With BEEF-vdW on rev-vdW-DF2 geometries, we obtain for an ordered monolayer of the phosphonic acid C12H27O3P (R-PO(OH)2 → RPO3H* + ½ H2, R = dodecyl) on bare θ-TaN(0001), ending in Ta (3.36 molecules per nm², 1 per cell) (remark: not checked against measurements; the uncoated surface has a lower, rebuilt form; a packing that reacted further is lower, so the layer may not last) an average reaction energy per adsorbate (uncoated surface and gas as reference, negative = favourable) of -3.29 eV.
Calculations on an ordered monolayer of the carboxylic acid C12H24O2 (R-COOH → RCOO* + H*, R = undecyl, H* on a surface anion) on clean monoclinic ZrO₂(-111) (4.51 molecules per nm², 2 per cell) with r2SCAN+rVV10 on rev-vdW-DF2 geometries (remark: not checked against measurements) yield an average reaction energy per adsorbate (uncoated surface and gas as reference, negative = favourable) of -2.95 eV.
With optB88-vdW on rev-vdW-DF2 geometries, we obtain for an ordered monolayer of the carboxylic acid C9H18O2 (R-COOH → RCOO* + ½ H2, R = octyl) on bare ZrN(100) (3.82 molecules per nm², 2 per cell) (remark: not checked against measurements) an average reaction energy per adsorbate (uncoated surface and gas as reference, negative = favourable) of -3.96 eV.
With r2SCAN+rVV10 on rev-vdW-DF2 geometries, we obtain for an ordered monolayer of the phosphonic acid C6H7O3P (R-PO(OH)2 → RPO3H* + ½ H2, R = phenyl) on pristine Pt(111) (5 molecules per nm², 2 per cell) (remark: not checked against measurements; includes a rearrangement of the surface) an average reaction energy per adsorbate (uncoated surface and gas as reference, negative = favourable) of -1.45 eV.
Calculations on an ordered monolayer of the phosphonic acid C12H24F3O3P (R-PO(OH)2 → RPO3H* + ½ H2, R = 12,12,12-trifluorododecyl) on bare (100) surface of TiN (4.48 molecules per nm², 2 per cell) with r2SCAN+rVV10 on rev-vdW-DF2 geometries (remark: not checked against measurements) yield an average reaction energy per adsorbate (uncoated surface and gas as reference, negative = favourable) of -4.40 eV and a work function of the unfunctionalized surface of 2.78 eV.
With optB88-vdW on rev-vdW-DF2 geometries, we obtain for an ordered monolayer of the phosphonic acid C11H25O4P (R-PO(OH)2 → RPO3H* + H*, R = 11-hydroxyundecyl, H* on a surface anion) on clean wurtzite ZnO(10-10) slab (2.98 molecules per nm², 1 per cell) (remark: not checked against measurements) an average reaction energy per adsorbate (uncoated surface and gas as reference, negative = favourable) of -4.50 eV.
With rev-vdW-DF2, we obtain for an ordered monolayer of the aminosilane C10H17NSi (O-H* + R-SiMe2(NMe2) → O-SiMe2R* + HNMe2, R = phenyl) on α-Al₂O₃(1-102), hydroxylated with 4.1 singly coordinated (terminal) OH and 4.1 bridging OH per nm² (2.74 molecules per nm², 2 per cell) (remark: not checked against measurements) an average reaction energy per adsorbate (uncoated surface and gas as reference, negative = favourable) of -1.02 eV and a monolayer formation energy per unit area from the uncoated surface and the gas (negative if favourable) of -2.8 eV/nm².
Calculations on an ordered monolayer of the carboxylic acid C8H8O2 (R-COOH → RCOO* + ½ H2, R = benzyl) on pristine Al(111) (4.15 molecules per nm², 2 per cell) with BEEF-vdW on rev-vdW-DF2 geometries (remark: not checked against measurements; a thicker slab binds a little more weakly) yield an average reaction energy per adsorbate (uncoated surface and gas as reference, negative = favourable) of -1.76 eV.
With rev-vdW-DF2, we obtain for an ordered monolayer of the phosphonic acid C6H6F9O3P (R-PO(OH)2 → RPO3H* + ½ H2, R = 1H,1H,2H,2H-perfluorohexyl) on pristine Ag(111) (3.47 molecules per nm², 1 per cell) (remark: not checked against measurements) an average reaction energy per adsorbate (uncoated surface and gas as reference, negative = favourable) of -1.45 eV, a monolayer formation energy per unit area from the uncoated surface and the gas (negative if favourable) of -5.0 eV/nm² and a work function of the unfunctionalized surface of 4.81 eV.
Calculations on an ordered monolayer of the phosphonic acid C6H2F5O3P (R-PO(OH)2 → RPO3H* + H*, R = pentafluorophenyl, H* on a surface anion) on bare GaN(10-10) (4.06 molecules per nm², 2 per cell) with BEEF-vdW on rev-vdW-DF2 geometries (remark: not checked against measurements; protons moved, so the layer isn't quite the equation's product) yield an average reaction energy per adsorbate (uncoated surface and gas as reference, negative = favourable) of -4.07 eV.
Calculations on an ordered monolayer of the amine C8H19N (R-NH2 → RNH2*, R = octyl) on bare (110) surface of RuO₂ (3.4 molecules per nm², 2 per cell) with rev-vdW-DF2 (remark: not checked against measurements; r2SCAN+rVV10's magnetism here may be an artefact; without spin, though the layer may be magnetic) yield an average reaction energy per adsorbate (uncoated surface and gas as reference, negative = favourable) of -2.48 eV and a monolayer formation energy per unit area from the uncoated surface and the gas (negative if favourable) of -8.4 eV/nm².
Calculations on an ordered monolayer of the phosphonic acid C2H7O3P (R-PO(OH)2 → RPO3H* + H*, R = ethyl, H* on a surface anion) on bare rutile TiO2(110) (3.49 molecules per nm², 2 per cell) with r2SCAN+rVV10 on rev-vdW-DF2 geometries (remark: not checked against measurements; sensitive to the slab's thickness; protons moved, so the layer isn't quite the equation's product) yield an average reaction energy per adsorbate (uncoated surface and gas as reference, negative = favourable) of -2.71 eV.
With optB88-vdW on rev-vdW-DF2 geometries, we obtain for an ordered monolayer of the thiol C6H6S (R-SH → RS* + ½ H2, R = phenyl) on pristine Nb(110) (5.21 molecules per nm², 2 per cell) (remark: not checked against measurements) an average reaction energy per adsorbate (uncoated surface and gas as reference, negative = favourable) of -2.91 eV.
With optB88-vdW on rev-vdW-DF2 geometries, we obtain for an ordered monolayer of the phosphonic acid C11H26NO3P (R-PO(OH)2 → RPO3H* + ½ H2, R = 11-aminoundecyl) on bare Ir(111) (5.24 molecules per nm², 1 per cell) (remark: not checked against measurements; a thicker slab probably binds a little more strongly) an average reaction energy per adsorbate (uncoated surface and gas as reference, negative = favourable) of -2.58 eV.
With rev-vdW-DF2, we obtain for an ordered monolayer of the thiol C18H38S (R-SH → RS* + ½ H2, R = octadecyl) on pristine Cu(110) (3.72 molecules per nm², 1 per cell) (remark: not checked against measurements; without the metal adatoms that real thiolates bind; a thicker slab binds a little more weakly) an average reaction energy per adsorbate (uncoated surface and gas as reference, negative = favourable) of -2.91 eV and a monolayer formation energy per unit area from the uncoated surface and the gas (negative if favourable) of -10.8 eV/nm².
Calculations on an ordered monolayer of the carboxylic acid C7HF5O2 (R-COOH → RCOO* + H*, R = pentafluorophenyl, H* on a surface anion) on bare monoclinic HfO2(001) (3.79 molecules per nm², 2 per cell) with rev-vdW-DF2 (remark: not checked against measurements; the surface may rebuild to a lower form; includes a rearrangement of the surface) yield an average reaction energy per adsorbate (uncoated surface and gas as reference, negative = favourable) of -2.80 eV and a monolayer formation energy per unit area from the uncoated surface and the gas (negative if favourable) of -10.6 eV/nm².
With BEEF-vdW on rev-vdW-DF2 geometries, we obtain for an ordered monolayer of the thiol C6H6S (R-SH → RS* + ½ H2, R = phenyl) on bare (100) surface of TiC (4.29 molecules per nm², 2 per cell) (remark: not checked against measurements) an average reaction energy per adsorbate (uncoated surface and gas as reference, negative = favourable) of -0.48 eV and a work function of the unfunctionalized surface of 4.65 eV.
Calculations on an ordered monolayer of the alcohol C12H26O (R-OH → RO* + H*, R = dodecyl, H* on a surface anion) on bare (10-10) surface of AlN (4.32 molecules per nm², 2 per cell) with rev-vdW-DF2 (remark: not checked against measurements) yield an average reaction energy per adsorbate (uncoated surface and gas as reference, negative = favourable) of -4.05 eV and a monolayer formation energy per unit area from the uncoated surface and the gas (negative if favourable) of -17.5 eV/nm².
Calculations on an ordered monolayer of the aminosilane C15H33NSi (O-H* + R-SiMe2(NMe2) → O-SiMe2R* + HNMe2, R = undec-10-enyl) on 4H-SiC(0001):OH, with a 1:1 ratio of OH to top-layer Si atoms (2.44 molecules per nm², 1 per cell) with rev-vdW-DF2 (remark: not checked against measurements; on the hexagonally stacked one of this polytype's two terraces) yield an average reaction energy per adsorbate (uncoated surface and gas as reference, negative = favourable) of -0.78 eV and a monolayer formation energy per unit area from the uncoated surface and the gas (negative if favourable) of -1.9 eV/nm².
With rev-vdW-DF2, we obtain for an ordered monolayer of the phosphonic acid C12H27O3P (R-PO(OH)2 → RPO3H* + ½ H2, R = dodecyl) on bare Re(0001) (3.81 molecules per nm², 1 per cell) (remark: not checked against measurements) an average reaction energy per adsorbate (uncoated surface and gas as reference, negative = favourable) of -3.17 eV, a monolayer formation energy per unit area from the uncoated surface and the gas (negative if favourable) of -12.1 eV/nm² and a work function of the unfunctionalized surface of 5.27 eV.
Calculations on an ordered monolayer of the thiol C18H38S (R-SH → RS* + H*, R = octadecyl, H* on a surface anion) on bare tetragonal SrTiO3(001), TiO2-ended (3.3 molecules per nm², 1 per cell) with rev-vdW-DF2 (remark: not checked against measurements) yield an average reaction energy per adsorbate (uncoated surface and gas as reference, negative = favourable) of -2.50 eV and a monolayer formation energy per unit area from the uncoated surface and the gas (negative if favourable) of -8.3 eV/nm².
Calculations on an ordered monolayer of the thiol C4H10S (R-SH → RS* + H*, R = butyl, H* on a surface anion) on pristine (010) surface of β-Ga₂O₃ (2.91 molecules per nm², 2 per cell) with rev-vdW-DF2 (remark: not checked against measurements; the uncoated surface has a lower, rebuilt form) yield an average reaction energy per adsorbate (uncoated surface and gas as reference, negative = favourable) of -2.56 eV and a monolayer formation energy per unit area from the uncoated surface and the gas (negative if favourable) of -7.4 eV/nm².
Calculations on an ordered monolayer of the carboxylic acid C13H26O2 (R-COOH → RCOO* + H*, R = dodecyl, H* on a surface anion) on bare rutile SnO2(110) (4.66 molecules per nm², 2 per cell) with rev-vdW-DF2 (remark: not checked against measurements; sensitive to the slab's thickness; not every molecule is bonded to the surface; protons moved, so the layer isn't quite the equation's product) yield an average reaction energy per adsorbate (uncoated surface and gas as reference, negative = favourable) of -2.74 eV and a monolayer formation energy per unit area from the uncoated surface and the gas (negative if favourable) of -12.8 eV/nm².
Calculations on an ordered monolayer of the phosphonic acid C8H19O3P (R-PO(OH)2 → RPO3* + H2, R = octyl) on bare Ta(110) (3.72 molecules per nm², 2 per cell) with r2SCAN+rVV10 on rev-vdW-DF2 geometries (remark: not checked against measurements) yield an average reaction energy per adsorbate (uncoated surface and gas as reference, negative = favourable) of -5.00 eV and a work function of the unfunctionalized surface of 5.01 eV.
With BEEF-vdW on rev-vdW-DF2 geometries, we obtain for an ordered monolayer of the alkyne C20H38 (Ge-H* + R-C≡CH → Ge-CH=CHR*, R = octadecyl) on Ge(111) with a full monolayer of atomic H in atop positions (4.81 molecules per nm², 2 per cell) (remark: not checked against measurements) an average reaction energy per adsorbate (uncoated surface and gas as reference, negative = favourable) of -2.94 eV.
With optB88-vdW on rev-vdW-DF2 geometries, we obtain for an ordered monolayer of the carboxylic acid C12H24O3 (R-COOH → RCOO* + ½ H2, R = 11-hydroxyundecyl) on bare Co(0001) (3.81 molecules per nm², 1 per cell) (remark: not checked against measurements) an average reaction energy per adsorbate (uncoated surface and gas as reference, negative = favourable) of -2.39 eV.
Calculations on an ordered monolayer of the sulfonic acid C18H38O3S (R-SO3H → RSO3* + H*, R = octadecyl, H* on a surface anion) on unpassivated (0001) face of hexagonal La₂O₃ (3.74 molecules per nm², 2 per cell) with optB88-vdW on rev-vdW-DF2 geometries (remark: not checked against measurements; includes a rearrangement of the surface) yield an average reaction energy per adsorbate (uncoated surface and gas as reference, negative = favourable) of -4.76 eV.
With r2SCAN+rVV10 on rev-vdW-DF2 geometries, we obtain for an ordered monolayer of the carboxylic acid C9H18O2 (R-COOH → RCOO* + ½ H2, R = octyl) on pristine Ru(10-10) (4.36 molecules per nm², 1 per cell) (remark: not checked against measurements) an average reaction energy per adsorbate (uncoated surface and gas as reference, negative = favourable) of -2.58 eV and a work function of the unfunctionalized surface of 4.83 eV.
Calculations on an ordered monolayer of the alkyne C8H6 (R-C≡CH → RCC* + ½ H2, R = phenyl) on pristine Ni(111) (4.81 molecules per nm², 2 per cell) with optB88-vdW on rev-vdW-DF2 geometries (remark: not checked against measurements) yield an average reaction energy per adsorbate (uncoated surface and gas as reference, negative = favourable) of -2.12 eV.
Calculations on an ordered monolayer of the phosphonic acid C6H2F5O3P (R-PO(OH)2 → RPO3H* + ½ H2, R = pentafluorophenyl) on bare RuAl(110) (3.19 molecules per nm², 2 per cell) with optB88-vdW on rev-vdW-DF2 geometries (remark: not checked against measurements; r2SCAN+rVV10's magnetism here may be an artefact) yield an average reaction energy per adsorbate (uncoated surface and gas as reference, negative = favourable) of -2.59 eV.
Calculations on an ordered monolayer of the alkene C14H28 (C-H* + R-CH=CH2 → C-CH2CH2R*, R = dodecyl) on diamond(111) fully terminated by H, one H per top-layer C atom (5.21 molecules per nm², 2 per cell) with rev-vdW-DF2 (remark: not checked against measurements) yield an average reaction energy per adsorbate (uncoated surface and gas as reference, negative = favourable) of -1.29 eV and a monolayer formation energy per unit area from the uncoated surface and the gas (negative if favourable) of -6.8 eV/nm².
Calculations on an ordered monolayer of the carboxylic acid C8H8O2 (R-COOH → RCOO* + ½ H2, R = benzyl) on pristine Rh(111) (3.22 molecules per nm², 1 per cell) with BEEF-vdW on rev-vdW-DF2 geometries (remark: not checked against measurements) yield an average reaction energy per adsorbate (uncoated surface and gas as reference, negative = favourable) of -0.84 eV and a work function of the unfunctionalized surface of 5.37 eV.